DFT results

Q: What does harmonic transition-state theory on RPBE//rev-vdW-DF2 give for the reaction MoH2Cp2* + H* → MoH2(Cp)* + CpH* on Mo(110) (remark: an adsorbate's ring lies on the surface, and has nearly left its metal; the saddle is only one stage's, and another may be higher; the barrier may be far too high, as the path may not begin at the reactant's lowest pose; DFT didn't follow the whole path)?
A: The log10(kf/s⁻¹) at 200 °C, per site at unit coverages is 2.7, the log10(kf/s⁻¹) at 300 °C, per site at unit coverages is 4.5 and the log10(kf/s⁻¹) at 400 °C, per site at unit coverages is 5.8.

Q: What does harmonic transition-state theory on optB88-vdW//rev-vdW-DF2 give for the reaction Ni(Cp)* + H* → Ni* + CpH* on Al-terminated Ni2Al3(10-11) (remark: the same calculation in rev-vdW-DF2 missed its lab check on barriers; the saddle is only one stage's, and another may be higher; DFT didn't follow the whole path)?
A: The log10(kf/s⁻¹) at 200 °C, per site at unit coverages is -12.8, the log10(kf/s⁻¹) at 300 °C, per site at unit coverages is -8.7, the log10(kf/s⁻¹) at 400 °C, per site at unit coverages is -5.9 and the log10 of the site-normalized backward rate constant in s⁻¹ at unit coverages, 300 °C is 0.2.

Task: estimate the harmonic transition-state theory on optB88-vdW//rev-vdW-DF2 result for the reaction cyclo[C(CHC)CCCHCH]* → cyclo[CCCCHCH]* + CHC* on Ru(10-15) precovered with 8.9 O per nm² (1.35 nm² cell) (remark: the same calculation in rev-vdW-DF2 missed its lab check on clean surfaces' barriers; the layer rearranges into a higher form than its reference, and a lower one may exist; the search may have missed a lower arrangement of the layer).
Answer: log10 of the forward rate constant in s⁻¹ at 200 °C -2.1, log10 of the forward rate constant in s⁻¹ at 300 °C 0.6, log10 of the forward rate constant in s⁻¹ at 400 °C 2.5 and log10 of the site-normalized backward rate constant in s⁻¹ at unit coverages, 300 °C 5.4

Task: estimate the harmonic transition-state theory on RPBE//rev-vdW-DF2 result for the elementary step cyclo[C(CH)CCCHCH(O)]* → cyclo[C(CH)CCCCH(O)]* + H* on the Ir(100) surface.
Answer: log10 of the forward rate constant in s⁻¹ at 200 °C 3.4, log10 of the forward rate constant in s⁻¹ at 300 °C 5.1, log10 of the forward rate constant in s⁻¹ at 400 °C 6.3 and log10 of the site-normalized backward rate constant in s⁻¹ at unit coverages, 300 °C 8.3

Task: estimate the harmonic transition-state theory on optB88-vdW//rev-vdW-DF2 result for the reaction SiH3Cl* → SiH2Cl* + H* on Si-terminated TaSi2(10-12) precovered with 7.9 CH3 per nm² (1.53 nm² cell) (remark: the same calculation in rev-vdW-DF2 missed its lab check on clean surfaces' barriers; the surface itself rearranges; an adsorbed state may be short-lived; it may split as it lands; the layer has a lower arrangement that the search missed).
Answer: log10 of the forward rate constant in s⁻¹ at 200 °C 12.4, log10 of the forward rate constant in s⁻¹ at 300 °C 12.5 and log10 of the forward rate constant in s⁻¹ at 400 °C 12.6

Task: estimate the harmonic transition-state theory on rev-vdW-DF2 result for the reaction Al(acac)(CH3)* → Al(acac)* + CH3* on Al-terminated NiAl(100) (acac: acetylacetonate) (remark: this method missed its lab check on barriers).
Answer: log10 of the forward rate constant in s⁻¹ at 200 °C -0.5, log10 of the forward rate constant in s⁻¹ at 300 °C 1.9, log10 of the forward rate constant in s⁻¹ at 400 °C 3.5 and log10 of the site-normalized backward rate constant in s⁻¹ at unit coverages, 300 °C 5.7

Q: What does harmonic transition-state theory on r2SCAN+rVV10//rev-vdW-DF2 give for the reaction CHCHCH* → C2H2* + CH* on Pt(111) (remark: the same calculation in rev-vdW-DF2 missed its lab check on barriers)?
A: The log10 of the forward rate constant in s⁻¹ at 200 °C is 1.9, the log10 of the forward rate constant in s⁻¹ at 300 °C is 3.9, the log10 of the forward rate constant in s⁻¹ at 400 °C is 5.3 and the log10 of the site-normalized backward rate constant in s⁻¹ at unit coverages, 300 °C is -1.6.

Q: What does harmonic transition-state theory on r2SCAN+rVV10//rev-vdW-DF2 give for the dissociation of Co(CH₃NC(CH₃)NCH₂)(Me-amd)* into Co(Me-amd)* and CH₃NC(CH₃)NCH₂* on Co/Si-terminated CoSi₂(110) (Me-amd: N,N'-dimethylacetamidinate) (remark: the same calculation in rev-vdW-DF2 missed its lab check on barriers)?
A: The log10 of the forward rate constant in s⁻¹ at 200 °C is 10.5, the log10 of the forward rate constant in s⁻¹ at 300 °C is 11.3, the log10 of the forward rate constant in s⁻¹ at 400 °C is 11.8 and the log10 of the site-normalized backward rate constant in s⁻¹ at unit coverages, 300 °C is -10.1.

Q: What does harmonic transition-state theory on r2SCAN+rVV10//rev-vdW-DF2 give for the reaction Al(Me-amd)Cl* → AlCl* + Me-amd* on Al/Cu-terminated θ-CuAl2(101) (Me-amd: N,N'-dimethylacetamidinate) (remark: the same calculation in rev-vdW-DF2 missed its lab check on barriers; the surface itself rearranges; DFT didn't follow the whole path)?
A: The log10 of the forward rate constant in s⁻¹ at 200 °C is 4.6, the log10 of the forward rate constant in s⁻¹ at 300 °C is 5.7, the log10 of the forward rate constant in s⁻¹ at 400 °C is 6.5 and the log10 of the site-normalized backward rate constant in s⁻¹ at unit coverages, 300 °C is 10.2.

Q: What does harmonic transition-state theory on RPBE//rev-vdW-DF2 give for the reaction TiBr* → Ti* + Br* on Si/Ti-terminated C54-TiSi2(131) (axes a < b < c)?
A: The log10 of the forward rate constant in s⁻¹ at 200 °C is 4.2, the log10 of the forward rate constant in s⁻¹ at 300 °C is 5.6, the log10 of the forward rate constant in s⁻¹ at 400 °C is 6.6 and the log10 of the site-normalized backward rate constant in s⁻¹ at unit coverages, 300 °C is 11.2.

Q: What does harmonic transition-state theory on r2SCAN+rVV10//rev-vdW-DF2 give for the decomposition of CoCl₂* to CoCl* + Cl* over Co/Si-terminated CoSi(100) in the presence of coadsorbed CH₃ (6.8 nm⁻²) (slab cell with a surface area of 1.17 nm²) (remark: the same calculation in rev-vdW-DF2 missed its lab check on clean surfaces' barriers; the layer rearranges into a higher form than its reference, and a lower one may exist; the barrier may be too high, as the path starts above the reactants' lowest state; the energy of spin polarization is rev-vdW-DF2's; the slab's lower magnetic state isn't used)?
A: The log10 of the forward rate constant in s⁻¹ at 200 °C is 3.9, the log10 of the forward rate constant in s⁻¹ at 300 °C is 5.6 and the log10 of the forward rate constant in s⁻¹ at 400 °C is 6.7.

Q: What does harmonic transition-state theory on rev-vdW-DF2 give for the elementary step CCC* → C2* + C* on RuAl(110) with mixed Al/Ru termination (remark: this method missed its lab check on barriers)?
A: The log10 of the forward rate constant in s⁻¹ at 200 °C is 2.8, the log10 of the forward rate constant in s⁻¹ at 300 °C is 4.6, the log10 of the forward rate constant in s⁻¹ at 400 °C is 5.9 and the log10 of the site-normalized backward rate constant in s⁻¹ at unit coverages, 300 °C is 1.5.

Q: What does harmonic transition-state theory on rev-vdW-DF2 give for the dissociation step CH(a) → C(a) + H(a) on Rh(211) with a pre-existing adlayer of 5.6 C atoms per nm² (slab cell with a surface area of 1.07 nm²) (remark: this method missed its lab check on clean surfaces' barriers; the layer rearranges into a lower form than its reference; the layer has a lower arrangement that the search missed; the surface itself rearranges; counts from the reactant's rearranged layer)?
A: The log10 of the forward rate constant in s⁻¹ at 200 °C is 1.4, the log10 of the forward rate constant in s⁻¹ at 300 °C is 3.5, the log10 of the forward rate constant in s⁻¹ at 400 °C is 4.9 and the log10 of the site-normalized backward rate constant in s⁻¹ at unit coverages, 300 °C is 5.8.

Task: estimate the harmonic transition-state theory on rev-vdW-DF2 result for the reaction W(CH3)6* → W(CH3)5* + CH3* on Si-terminated tetragonal WSi2(112) precovered with 4.8 CH3 per nm² (slab cell with a surface area of 1.24 nm²) (remark: this method missed its lab check on clean surfaces' barriers; the layer rearranges into a higher form than its reference, and a lower one may exist; may be too fast, as any rise to the separated fragments isn't counted).
Answer: log10 of the forward rate constant in s⁻¹ at 200 °C 0.5, log10 of the forward rate constant in s⁻¹ at 300 °C 2.6, log10 of the forward rate constant in s⁻¹ at 400 °C 4.0 and log10 of the reactive sticking probability at 300 °C, assuming no blocking by the layer -11.4

Q: What does harmonic transition-state theory on optB88-vdW//rev-vdW-DF2 give for the reaction Al(hfac)I* → Al(hfac)* + I* on Al/Cu-terminated η2-CuAl(001) (axes b < c < a) (hfac: hexafluoroacetylacetonate) (remark: the same calculation in rev-vdW-DF2 missed its lab check on barriers)?
A: The log10 of the forward rate constant in s⁻¹ at 200 °C is 8.1, the log10 of the forward rate constant in s⁻¹ at 300 °C is 8.9, the log10 of the forward rate constant in s⁻¹ at 400 °C is 9.4 and the log10 of the site-normalized backward rate constant in s⁻¹ at unit coverages, 300 °C is 10.9.

Task: estimate the harmonic transition-state theory on r2SCAN+rVV10//rev-vdW-DF2 result for the surface reaction of adsorbed MoI₄ with adsorbed H, giving adsorbed MoI₃ and HI, on Si-terminated tetragonal MoSi₂(112) carrying 7.3 pre-adsorbed H per nm² (slab cell with a surface area of 1.24 nm²) (remark: the same calculation in rev-vdW-DF2 missed its lab check on clean surfaces' barriers; the surface itself rearranges; the layer rearranges into a higher form than its reference, and a lower one may exist; it may split as it lands; only an estimate, as no saddle converged; may be too fast, as any rise to the separated fragments isn't counted).
Answer: log10(kf/s⁻¹) at 200 °C, per site at unit coverages -9.3, log10(kf/s⁻¹) at 300 °C, per site at unit coverages -5.5 and log10(kf/s⁻¹) at 400 °C, per site at unit coverages -2.7

Q: What does harmonic transition-state theory on RPBE//rev-vdW-DF2 give for the surface reaction SiCH₃* + H* → CH₄* + Si* on the W(110) surface (remark: only an estimate, as no saddle converged)?
A: The log10(kf/s⁻¹) at 200 °C, per site at unit coverages is -7.1, the log10(kf/s⁻¹) at 300 °C, per site at unit coverages is -3.7, the log10(kf/s⁻¹) at 400 °C, per site at unit coverages is -1.2 and the log10 of the site-normalized backward rate constant in s⁻¹ at unit coverages, 300 °C is 1.4.

Q: What does harmonic transition-state theory on r2SCAN+rVV10//rev-vdW-DF2 give for dissociation of NO* into N* and O* on the Al-terminated ZrAl₃(110) surface of the D0₂₃ phase (remark: the same calculation in rev-vdW-DF2 missed its lab check on barriers)?
A: The log10 of the forward rate constant in s⁻¹ at 200 °C is 11.2, the log10 of the forward rate constant in s⁻¹ at 300 °C is 11.6, the log10 of the forward rate constant in s⁻¹ at 400 °C is 11.8 and the log10 of the site-normalized backward rate constant in s⁻¹ at unit coverages, 300 °C is -21.2.

Task: estimate the harmonic transition-state theory on r2SCAN+rVV10//rev-vdW-DF2 result for the elementary step Ni(CH₃)Cl* + H* → NiCl* + CH₄* on Ni(111) (remark: the same calculation in rev-vdW-DF2 missed its lab check on barriers; the saddle is only one stage's, and another may be higher; DFT didn't follow the whole path).
Answer: log10(kf/s⁻¹) at 200 °C, per site at unit coverages 7.0, log10(kf/s⁻¹) at 300 °C, per site at unit coverages 8.2, log10(kf/s⁻¹) at 400 °C, per site at unit coverages 9.0 and log10 of the site-normalized backward rate constant in s⁻¹ at unit coverages, 300 °C 8.9

Task: estimate the harmonic transition-state theory on r2SCAN+rVV10//rev-vdW-DF2 result for the reaction Ni(tmeda)Cl2* → NiCl2* + tmeda* on Ni/Si-terminated NiSi(111) precovered with 7.8 Ni per nm² (1.54 nm² cell, tmeda: tetramethylethylenediamine) (remark: the same calculation in rev-vdW-DF2 missed its lab check on clean surfaces' barriers; an adsorbed state may be short-lived; it may split as it lands; the path may rise further; only an estimate, as no saddle converged; may be too fast, as any rise to the separated fragments isn't counted; may be bound too weakly, as this method favours another spin).
Answer: log10 of the forward rate constant in s⁻¹ at 200 °C 8.1, log10 of the forward rate constant in s⁻¹ at 300 °C 8.8 and log10 of the forward rate constant in s⁻¹ at 400 °C 9.2

Q: What does harmonic transition-state theory on RPBE//rev-vdW-DF2 give for the reaction RhCl3* + Si* → RhCl2* + SiCl* on Si-terminated MnP-type RhSi(011) (axes b < a < c) precovered with 12.6 Si per nm² (slab cell with a surface area of 1.58 nm²) (remark: the surface itself rearranges; the layer rearranges into a higher form than its reference, and a lower one may exist; it may split as it lands; the barrier may be too high, as the path starts above the reactants' lowest state; the search may have missed a lower arrangement of the layer; may be too fast, as any rise to the separated fragments isn't counted; further bonds break past the saddle)?
A: The log10(kf/s⁻¹) at 200 °C, per site at unit coverages is -12.3, the log10(kf/s⁻¹) at 300 °C, per site at unit coverages is -7.9 and the log10(kf/s⁻¹) at 400 °C, per site at unit coverages is -4.8.